an individual Mg atom on the (100) surface of W was studied in r²SCAN+rVV10 (remark: the slab's magnetism may be an artefact), where its d_min(adatom–W) at the lowest-energy adsorption site equals 2.87 Å, its vertical adatom height in the most favourable adsorption site, referenced to the clean surface's outermost atom equals 1.84 Å, its Bader charge at the preferred adsorption site equals 1.14 e and its absolute Hirshfeld spin moment of the adatom at its most stable site equals 0.00 Bohr magnetons.